According to SevenNet-0 (machine-learned potential), L10 NiPt in P4/mmm has an energy relative to the CuPt-type phase of -80.88 meV atom⁻¹.

At the MEAM (force field) level, PtCo in Pm-3m shows an energy relative to the CuPt-type phase of 275.2 meV atom⁻¹.